Calculations on Nb2Pt3 (Immm) with mBEEF yield a calculated bandgap of 0.00 eV.
Calculations on CsBrF2 (No. 166) (under biaxial strain of +0.75% in the (0001) plane) with HSE06 hybrid DFT yield a calculated bandgap of 4.76 eV.